{"compound": "Ti₂AsSe₂", "space_group": "R3̄m, #166", "method": "r²SCAN+rVV10", "mean Bader charge (Ti) [e]": 1.59, "mean Bader charge (As) [e]": -1.46, "mean Bader charge (Se) [e]": -0.86}
{"compound": "Sc₆CuP₂", "space_group": "P6̄2m, #189", "method": "DFT-r2SCAN", "mean Bader charge (Sc) [e]": 1.25, "mean Bader charge (Cu) [e]": -2.94, "mean Bader charge (P) [e]": -2.28}
{"compound": "LaPdZn₆", "space_group": "P4/mmm, #123", "method": "DFT-r2SCAN", "mean Bader charge (La) [e]": 1.48, "mean Bader charge (Pd) [e]": -0.80, "mean Bader charge (Zn) [e]": -0.11}
{"compound": "KMnThSe4", "space_group": "P21/m", "method": "r²SCAN+rVV10", "mean Bader charge (K) [e]": 0.82, "mean Bader charge (Mn) [e]": 1.02, "mean Bader charge (Th) [e]": 2.22, "mean Bader charge (Se) [e]": -1.01}
{"compound": "Mn₃Co₄Ge", "space_group": "I4/mmm, #139", "method": "DFT-r2SCAN", "mean Bader charge (Mn) [e]": 0.52, "mean Bader charge (Co) [e]": -0.37, "mean Bader charge (Ge) [e]": -0.07}
{"compound": "C₁₇H₁₄NOP", "space_group": "P1̄, #2", "method": "r²SCAN+rVV10", "mean Bader charge (C) [e]": -0.03, "mean Bader charge (H) [e]": 0.10, "mean Bader charge (P) [e]": 1.72, "mean Bader charge (O) [e]": -1.26, "mean Bader charge (N) [e]": -1.35}
{"compound": "K₂CeAcSe₄", "space_group": "P2/m, #10", "method": "r²SCAN+rVV10", "mean Bader charge (K) [e]": 0.80, "mean Bader charge (Ce) [e]": 1.83, "mean Bader charge (Ac) [e]": 1.99, "mean Bader charge (Se) [e]": -1.36}
{"compound": "CH3KO4S", "space_group": "P21/c", "method": "r²SCAN+rVV10", "mean Bader charge (K) [e]": 0.90, "mean Bader charge (H) [e]": 0.06, "mean Bader charge (C) [e]": 0.40, "mean Bader charge (O) [e]": -1.38, "mean Bader charge (S) [e]": 4.01}
{"compound": "ScMg5Pd2", "space_group": "Immm", "method": "DFT-r2SCAN", "mean Bader charge (Sc) [e]": 1.52, "mean Bader charge (Pd) [e]": -3.25}
{"compound": "Fr₃Ag₃As₂", "space_group": "R3̄m, #166", "method": "r²SCAN+rVV10", "mean Bader charge (Fr) [e]": 0.72, "mean Bader charge (Ag) [e]": -0.13, "mean Bader charge (As) [e]": -0.88}
{"compound": "La₂Mo₂C₃", "space_group": "C2/m, #12", "method": "DFT-r2SCAN", "mean Bader charge (La) [e]": 1.44, "mean Bader charge (Mo) [e]": 0.97, "mean Bader charge (C) [e]": -1.60}
{"compound": "NaLi₂Bi", "space_group": "Fm3̄m, #225", "method": "DFT-r2SCAN", "mean Bader charge (Na) [e]": 0.79, "mean Bader charge (Li) [e]": 0.86, "mean Bader charge (Bi) [e]": -2.51}
{"compound": "ScZr₃Pt₂", "space_group": "Pmc2₁, #26", "method": "DFT-r2SCAN", "mean Bader charge (Sc) [e]": 1.53, "mean Bader charge (Zr) [e]": 1.45, "mean Bader charge (Pt) [e]": -2.94}
{"compound": "Sb₂CNH₃F₁₄", "space_group": "P2₁/m, #11", "method": "r²SCAN+rVV10", "mean Bader charge (Sb) [e]": 3.40, "mean Bader charge (C) [e]": 2.37, "mean Bader charge (N) [e]": -1.09, "mean Bader charge (H) [e]": 0.54, "mean Bader charge (F) [e]": -0.69}
{"compound": "Pd6CuGa", "space_group": "P4/mmm", "method": "DFT-r2SCAN", "mean Bader charge (Pd) [e]": -0.17, "mean Bader charge (Cu) [e]": 0.31, "mean Bader charge (Ga) [e]": 0.70}
{"compound": "MnScPaO₆", "space_group": "P312, #149", "method": "r²SCAN+U", "mean Bader charge (Mn) [e]": 2.02, "mean Bader charge (Sc) [e]": 2.10, "mean Bader charge (Pa) [e]": 3.06, "mean Bader charge (O) [e]": -1.20}
{"compound": "MgZrCdTl", "space_group": "Pmmm, #47", "method": "DFT-r2SCAN", "mean Bader charge (Mg) [e]": 1.44, "mean Bader charge (Zr) [e]": 1.02, "mean Bader charge (Cd) [e]": -1.02, "mean Bader charge (Tl) [e]": -1.44}
{"compound": "Rb₃LuP₂S₈", "space_group": "P2₁, #4", "method": "r²SCAN+rVV10", "mean Bader charge (Rb) [e]": 0.84, "mean Bader charge (Lu) [e]": 2.01, "mean Bader charge (P) [e]": 1.63, "mean Bader charge (S) [e]": -0.97}
{"compound": "Rb₄AuCl₃", "space_group": "Cmmm, #65", "method": "r²SCAN+rVV10", "mean Bader charge (Rb) [e]": 0.84, "mean Bader charge (Au) [e]": -0.78, "mean Bader charge (Cl) [e]": -0.85}
{"compound": "MgBe2As2", "space_group": "P-3m1", "method": "DFT-r2SCAN", "mean Bader charge (Mg) [e]": 1.67, "mean Bader charge (Be) [e]": 1.59, "mean Bader charge (As) [e]": -2.42}
{"compound": "Sr2CuZn4Ge3", "space_group": "P-4m2", "method": "DFT-r2SCAN", "mean Bader charge (Sr) [e]": 1.37, "mean Bader charge (Cu) [e]": -0.31, "mean Bader charge (Zn) [e]": 0.02, "mean Bader charge (Ge) [e]": -0.84}
{"compound": "AgZn8Ga6", "space_group": "R-3", "method": "DFT-r2SCAN", "mean Bader charge (Ag) [e]": -0.43, "mean Bader charge (Zn) [e]": 0.10, "mean Bader charge (Ga) [e]": -0.06}
{"compound": "HoCuGe", "space_group": "P6₃mc, #186", "method": "DFT-r2SCAN", "mean Bader charge (Ho) [e]": 1.60, "mean Bader charge (Cu) [e]": -0.47, "mean Bader charge (Ge) [e]": -1.13}
{"compound": "TlAuBr₂Cl₂", "space_group": "C2/c, #15", "method": "r²SCAN+rVV10", "mean Bader charge (Tl) [e]": 0.77, "mean Bader charge (Au) [e]": 0.67, "mean Bader charge (Br) [e]": -0.29, "mean Bader charge (Cl) [e]": -0.43}